When interstitial C paired with W substituting for Cu in Cu [Fm-3m, cubic] (supercell of 108 sites, pair distance 1.90 Å, 4 shared host neighbours, C with 5 neighbouring Cu) is calculated with DFT (r2SCAN), the excess relaxation volume of the pair over the two separated defects combined is 0.8 Å3, the largest displacement among the host lattice atoms is 0.17 Å, the W Bader charge is 0.82 e, the d_min(W-Cu) is 2.55 Å, the off-center displacement of W is 0.11 Å and the C Bader charge is -1.09 e. We ran DFT (r2SCAN) on the Al-C pair (Al on Ir's site and interstitial C) in Ir [Fm-3m] (108-site supercell, 4.33 Å apart, sharing 1 host neighbour, C beside 6 Ir) and found that its excess relaxation volume of the pair over the two separated defects combined is -0.1 Å3, its largest displacement among the host lattice atoms is 0.13 Å, its Al Bader charge is 2.25 e, its d_min(Al-Ir) is 2.64 Å, its off-center displacement of Al is 0.03 Å and its C Bader charge is -0.61 e.